Within DFT (PBEsol), the indium gallium nitride In2Ga3N5 in #5 (-1% uniaxial strain along [010]) is found to have a conduction-band effective mass of 0.08 m₀.

Within DFT (PBE), Sc2Si2O7 in #12 (on the lattice of Lu2Si2O7) is found to have a conduction-band effective mass of 2.23 m₀.

Within DFT-LDA, a sheet of SnBiInTe4 (-0.75% biaxial strain in its plane) (remark: doubtful: the gap is so narrow that the bands may be inverted) is found to have a conduction-band effective mass of 0.24 m₀.

the yttrium indium aluminum nitride YInAlN3 in #156 was studied in DFT (PBE), where its conduction-band effective mass equals 0.43 m₀.

YAlTaNbO8 in P2 was studied in DFT (PBE), where its conduction-band effective mass equals 3.86 m₀.

Within PBE+D3(BJ), Mo4S3Se2Te3 in Pm (+1% biaxial strain in the (001) plane) (remark: doubtful) is found to have a conduction-band effective mass of 0.58 m₀.

Within DFT (PBEsol), the barium calcium hafnium oxide BaCaHf2O6 in #225 is found to have a conduction-band effective mass of 0.47 m₀.

Within GFN1-xTB (tight binding), WMoS2Se2 in P-3m1 (+1% uniaxial strain along [1-100], other dimensions held) (remark: doubtful: it relaxed to a cell whose proportions differ from the given one's by over 8%) is found to have a conduction-band effective mass of 0.62 m₀.